Calculated properties

According to PBE, MoSeTe [P-6m2] (+1.8% shear strain between [11-20] and [1-100]) has a theoretical band gap of 0.4 eV.
According to HSE06, Sn3GeS8 [P2/m] has a theoretical band gap of 1.7 eV.
According to HSE06, ScCu2InO4 [P-3m1] (-1.5% biaxial strain in the (0001) plane) has a theoretical band gap of 2.1 eV.
According to HSE06@PBE, In2Ga2SSe3 [P3m1] (-2% biaxial strain in the (0001) plane) has a theoretical band gap of 1.8 eV.
According to HSE06, rock-salt lead telluride [Fm-3m] has a theoretical band gap of 1.1 eV. As measured, it has a band gap of 0.3 eV (rock-salt).
According to HSE06, a two-dimensional crystal of Mo3S5Se has a theoretical band gap of 2.3 eV.
According to GW (G₀W₀@PBE), aluminum nitride (AlN) has a theoretical band gap of 5.8 eV. In the lab, it shows a band gap of 6.0 eV (hexagonal).
At the PBE level, ZnCdO2 [Cm] (+1% biaxial strain in the (010) plane) (remark: doubtful: the gap is so narrow that the bands may be crossed or inverted) shows a theoretical band gap of 0.1 eV.
According to PBEsol+D3(BJ), orthorhombic antimony selenide (-2.25% biaxial strain in the (100) plane, other dimensions held) (remark: doubtful: the k-points may have missed a band edge, or a crossing of bands) has a theoretical band gap of 0.8 eV. In the lab, unstrained Sb2Se3 (Pnma) shows a band gap of 1.18 eV (298 K).
According to PBE, Mg3HgO4 [Cmmm] (-2.25% biaxial strain in the (100) plane) has a theoretical band gap of 0.9 eV.
According to r2SCANh, CaMgAsBr [Pmm2] (at 2 GPa) has a theoretical band gap of 0.3 eV.
At the HSEsol level, Sr3HfTi2O9 [P4/mmm] (at 5 GPa) shows a theoretical band gap of 3.3 eV.
According to r2SCAN, Ge3Si [P3m1] has a theoretical band gap of 0.3 eV.
According to PBEsol, Zn2Sb [P4/nmm] (on the lattice of Cu2Sb) has a theoretical band gap of 0.0 eV.
At the PBEsol level, Ta3CrN4 [C2/m] (at 10 GPa) shows a theoretical band gap of 0.0 eV.
According to PBE, LiCuBr2 [Pmn21] (on the lattice of LiCuCl2) has a theoretical band gap of 1.6 eV.